Crystal, Space group, Functional, Remark, Alloy formation enthalpy from the Amm2 parent compounds HfZr3O8 and HfTi3O8 [meV/atom]
HfZr2TiO8, Amm2, HSE, doubtful: it includes the strain energy of another functional's geometry, 38.08
HfZrTi2O8, Amm2, GGA-PBE, doubtful: it includes the strain energy of another functional's geometry, 59.62